## Ca2Ir2In3Al (Cm)
r2SCAN results
nearest neighbours (Ir–Al): 2.55 Å
nearest neighbours (Ir–In): 2.71 Å
nearest neighbours (Ca–Ir): 2.90 Å

## monoclinic CeK3Sb2Te6 (C2/m, monoclinic)
r2SCAN+rVV10 results
nearest neighbours (Sb–Te): 3.09 Å
nearest neighbours (Ce–Te): 3.20 Å
nearest neighbours (K–Te): 3.45 Å

## rhombohedral intermetallic In6Ga3Sn (R32, rhombohedral)
r2SCAN results
nearest neighbours (In–Ga): 2.84 Å
nearest neighbours (In–Sn): 3.02 Å

## orthorhombic TcK5O4F2 (Amm2, orthorhombic)
r2SCAN results
nearest neighbours (Tc–O): 1.83 Å
nearest neighbours (K–O): 2.58 Å
nearest neighbours (K–F): 2.59 Å

## CaCo2PtSi2 (Imma)
r2SCAN results
nearest neighbours (Co–Si): 2.26 Å
nearest neighbours (Pt–Si): 2.48 Å
nearest neighbours (Ca–Si): 3.00 Å

## Mg2SeBr2 (P-3m1)
r2SCAN+rVV10 results
nearest neighbours (Mg–Br): 2.67 Å
nearest neighbours (Mg–Se): 2.73 Å

## tetragonal lanthanum copper arsenide LaCuAs2 (P4/nmm, tetragonal)
r2SCAN results
nearest neighbours (Cu–As): 2.49 Å
nearest neighbours (As–As): 2.84 Å
nearest neighbours (La–As): 3.10 Å

## RbLiV2O6 (C2/c)
r2SCAN results
nearest neighbours (V–O): 1.64 Å
nearest neighbours (Li–O): 1.93 Å
nearest neighbours (Rb–O): 2.82 Å

## hexagonal intermetallic CaZrCu4Al2 (P-6m2, hexagonal)
r2SCAN results
nearest neighbours (Cu–Al): 2.50 Å
nearest neighbours (Zr–Cu): 2.63 Å
nearest neighbours (Ca–Cu): 2.93 Å

## triclinic lanthanum cobalt rhenium oxide La5CoRe3O16 (P-1, triclinic)
r2SCAN+U results
nearest neighbours (Re–O): 1.90 Å
nearest neighbours (Co–O): 2.08 Å
nearest neighbours (La–O): 2.40 Å

## monoclinic C2H4F7OSb (P21/c, monoclinic)
r2SCAN+rVV10 results
nearest neighbours (H–C): 1.08 Å
nearest neighbours (C–O): 1.23 Å
nearest neighbours (C–F): 1.28 Å
nearest neighbours (Sb–F): 1.88 Å

## triclinic C20H16N4O16Pr2 (P-1, triclinic)
r2SCAN+rVV10 results
nearest neighbours (H–O): 0.96 Å
nearest neighbours (N–H): 1.03 Å
nearest neighbours (H–C): 1.08 Å
nearest neighbours (C–O): 1.25 Å
nearest neighbours (N–C): 1.32 Å
nearest neighbours (C–C): 1.39 Å

## tetragonal intermetallic Ti2NiZn (P4/mmm, tetragonal)
r2SCAN results
nearest neighbours (Ti–Ni): 2.60 Å
nearest neighbours (Ti–Zn): 2.72 Å

## rhombohedral intermetallic Sr2Zn7 (R-3m, rhombohedral)
r2SCAN results
nearest neighbours (Zn–Zn): 2.62 Å
nearest neighbours (Sr–Zn): 3.23 Å

## PbFCl-type TbOCl
r2SCAN results
nearest neighbours (Tb–O): 2.25 Å
nearest neighbours (Tb–Cl): 3.07 Å

## orthorhombic lanthanum rhodium antimonide La3RhSb (Pnma, orthorhombic)
r2SCAN+rVV10 results
nearest neighbours (La–Rh): 2.56 Å
nearest neighbours (La–Sb): 3.36 Å

## orthorhombic intermetallic MgIrIn (Pmmm, orthorhombic)
r2SCAN results
nearest neighbours (Mg–Ir): 2.71 Å
nearest neighbours (Ir–In): 2.72 Å

## rhombohedral thallium chromium telluride TlCr2Te4 (R-3m, rhombohedral)
r2SCAN+rVV10 results
nearest neighbours (Cr–Te): 2.74 Å
nearest neighbours (Tl–Te): 3.36 Å

## TiCrSi4 (P2)
r2SCAN results
nearest neighbours (Cr–Si): 2.44 Å
nearest neighbours (Si–Si): 2.46 Å
nearest neighbours (Ti–Si): 2.51 Å

## Rb2GaCrF6 (Fm-3m)
r2SCAN+U results
nearest neighbours (Cr–F): 1.92 Å
nearest neighbours (Ga–F): 2.45 Å
nearest neighbours (Rb–F): 3.10 Å

## CeYH2I4 (P-6m2)
r2SCAN+rVV10 results
nearest neighbours (Ce–H): 2.35 Å
nearest neighbours (Y–H): 2.35 Å
nearest neighbours (Y–I): 3.14 Å
nearest neighbours (Ce–I): 3.22 Å

## Ti2Ni5Rh (Pbam)
r2SCAN results
nearest neighbours (Ni–Ni): 2.51 Å
nearest neighbours (Ti–Ni): 2.51 Å
nearest neighbours (Ti–Rh): 2.55 Å

## trigonal rubidium cobalt technetium oxide RbCoTc2O8 (P-3, trigonal)
r2SCAN+U results
nearest neighbours (Tc–O): 1.72 Å
nearest neighbours (Co–O): 2.05 Å
nearest neighbours (Rb–O): 3.15 Å

## trigonal calcium platinum oxide CaPt2O6 (P-31m, trigonal)
r2SCAN results
nearest neighbours (Pt–O): 1.97 Å
nearest neighbours (Ca–O): 2.36 Å

## Na2SrZnSb2 (Pmc21)
r2SCAN+rVV10 results
nearest neighbours (Zn–Sb): 2.76 Å
nearest neighbours (Na–Sb): 3.05 Å
nearest neighbours (Sr–Sb): 3.27 Å

## rhombohedral rubidium thallium aluminum fluoride RbTl2Al3F12 (R-3m, rhombohedral)
r2SCAN results
nearest neighbours (Al–F): 1.76 Å
nearest neighbours (Tl–F): 2.59 Å
nearest neighbours (Rb–F): 2.70 Å

## tetragonal intermetallic PdPt6Al (P4/mmm, tetragonal)
r2SCAN results
nearest neighbours (Pt–Al): 2.72 Å
nearest neighbours (Pt–Pt): 2.72 Å
nearest neighbours (Pd–Pt): 2.77 Å

## tetragonal intermetallic LaNi12 (I4/mmm, tetragonal)
r2SCAN results
nearest neighbours (Ni–Ni): 2.33 Å
nearest neighbours (La–Ni): 2.95 Å

## tetragonal intermetallic VPdPt6 (P4/mmm, tetragonal)
r2SCAN results
nearest neighbours (Pt–Pt): 2.72 Å
nearest neighbours (V–Pt): 2.72 Å
nearest neighbours (Pd–Pt): 2.76 Å

## tetragonal cobalt platinum arsenide CoPt5As (P4/mmm, tetragonal)
r2SCAN results
nearest neighbours (Pt–As): 2.53 Å
nearest neighbours (Co–Pt): 2.76 Å
nearest neighbours (Pt–Pt): 2.76 Å

## orthorhombic intermetallic Ti2In (Cmcm, orthorhombic)
r2SCAN results
nearest neighbours (Ti–Ti): 2.85 Å
nearest neighbours (Ti–In): 2.89 Å

## monoclinic Nd2Xe5F46As6 (C2/m, monoclinic)
r2SCAN+rVV10 results
nearest neighbours (As–F): 1.71 Å
nearest neighbours (Xe–F): 1.95 Å
nearest neighbours (Nd–F): 2.33 Å